{"formula": "WAs₂O₇", "sg": "P1, No. 1", "xc": "r2SCAN", "formation energy [eV atom⁻¹]": -1.58}
{"formula": "CuGaGeSiP₄", "sg": "I4̄, No. 82", "xc": "r2SCAN+rVV10", "shear elastic modulus [GPa]": 62, "Young modulus [GPa]": 155}